Simulation summary

| Compound | Space group | Case | Functional | Result |
|---|---|---|---|---|
| cubic Nb15Ru | Pm-3m, no. 221 | neutral Nb vacancy (site 2 of 4), supercell size: 32 atoms | HSE06 | density of states within about 0.4 eV of the Fermi energy 0.912 states/eV per atom |
| tetragonal ordered Sc3In0.25Al0.75 | P4/mmm, no. 123 | Cd substitutional on Al (site 2 of 2), 1 of 6 replaced | HISS | density of states within about 0.4 eV of the Fermi energy 1.051 states/eV per atom |
| monoclinic La3Pt8Zn | Cm, no. 8 | neutral La vacancy (next to 1 La, 12 Pt and 3 Zn), supercell size: 36 atoms | PBEsol | density of states within about 0.4 eV of the Fermi energy 0.510 states/eV per atom |
| tetragonal Nb2VAu | P4/mmm, no. 123 | - | HSE06 | density of states within about 0.4 eV of the Fermi energy 0.715 states/eV per atom |
| trigonal Zr3SSe3Te2 | P3m1, no. 156 | As substitutional on Te (site 1 of 2), 1 of 8 replaced | HSE12s | density of states within about 0.4 eV of the Fermi energy 0.126 states/eV per atom |
| L12 Fe3Ga | - | Co substitutional on Fe, 1 of 24 replaced | PBEsol | density of states within about 0.4 eV of the Fermi energy 0.680 states/eV per atom; spin polarization near the Fermi level -24.05 %; net spin magnetisation per cell 54.42 μB; max. atomic spin moment ms 2.387 μB |
| monoclinic AgRhF5 | C2/c, no. 15 | neutral Rh vacancy, supercell size: 28 atoms | PBEsol | density of states within about 0.4 eV of the Fermi energy 0.697 states/eV per atom; spin polarization near the Fermi level -28.74 %; net spin magnetisation per cell 2.995 μB; max. atomic spin moment ms 0.572 μB |
| orthorhombic ordered SrAu2Ga1.5Al0.5 | C222, no. 21 | - | HSE06 | density of states within about 0.4 eV of the Fermi energy 0.372 states/eV per atom |
| tetragonal ZrTi2C3 | I4/mmm, no. 139 | - | BEEF-vdW | density of states within about 0.4 eV of the Fermi energy 0.162 states/eV per atom |
| tetragonal BaPtGa3 | I4mm, no. 107 | neutral Ga vacancy (4-fold site), supercell size: 25 atoms | HSE06 | density of states within about 0.4 eV of the Fermi energy 0.423 states/eV per atom |
| tetragonal Y2Ir3PtSi4 | P-4m2, no. 115 | neutral Y vacancy, supercell size: 30 atoms | PBEsol | density of states within about 0.4 eV of the Fermi energy 0.489 states/eV per atom |
| MgZr3Ir2NiAl2 | Amm2 | - | LDA | density of states within about 0.4 eV of the Fermi energy 0.637 states/eV per atom |
| tetragonal Ca4Ni3Bi8 | P-4m2, no. 115 | neutral Ca vacancy (11-fold site), supercell size: 30 atoms | LDA | density of states within about 0.4 eV of the Fermi energy 0.652 states/eV per atom |
| Ba2Au4Ga3Sn | C222 | In substituting for Au (site 2 of 3), 1 in 12 | OFR2 | density of states within about 0.4 eV of the Fermi energy 0.484 states/eV per atom |
| tetragonal TiPd4 | I4/m, no. 87 | - | r2SCAN | density of states within about 0.4 eV of the Fermi energy 0.819 states/eV per atom |
| hexagonal CaZn2Ga3 | P6/mmm, no. 191 | In substitutional on Zn, 1 of 12 replaced | HSE06 | density of states within about 0.4 eV of the Fermi energy 0.312 states/eV per atom |
| cubic UNi4Al | F-43m, no. 216 | In substitutional on Al, 1 of 4 replaced | r2SCAN+SOC | density of states within about 0.4 eV of the Fermi energy 1.282 states/eV per atom |
| tetragonal Hf2AlGe4 | P-4m2, no. 115 | W substitutional on Hf, 1 of 8 replaced | PBEsol | density of states within about 0.4 eV of the Fermi energy 0.283 states/eV per atom |
| orthorhombic AgMnTiS4 | Imma, no. 74 | neutral S-on-Ag antisite, supercell size: 28 atoms | HSE06 | density of states within about 0.4 eV of the Fermi energy 0.142 states/eV per atom; spin polarization near the Fermi level 53.43 %; net spin magnetisation per cell 0.891 μB; max. atomic spin moment ms 3.772 μB |
| HfNbSn2S8 | Pm | - | HSE06+D3(BJ) | density of states within about 0.4 eV of the Fermi energy 0.236 states/eV per atom |
| Hf6PdCu | C2/m | Ag substituting for Cu, 1 in 4 | HISS | density of states within about 0.4 eV of the Fermi energy 0.732 states/eV per atom |
| Heusler FeCo2Ge | - | Pb substitutional on Fe, 1 of 8 replaced | PBEsol | density of states within about 0.4 eV of the Fermi energy 1.031 states/eV per atom; spin polarization near the Fermi level -60.63 %; net spin magnetisation per cell 40.21 μB; max. atomic spin moment ms 2.866 μB |
| orthorhombic La4PtPd3 | Pmm2, no. 25 | In substitutional on Pd (site 2 of 3), x_In = 8.33% | HSE06 | density of states within about 0.4 eV of the Fermi energy 0.624 states/eV per atom |
| tetragonal La2AgCu3Al4 | P-4m2, no. 115 | neutral La-on-Al antisite (site 1 of 3), supercell size: 30 atoms | WC | density of states within about 0.4 eV of the Fermi energy 0.628 states/eV per atom |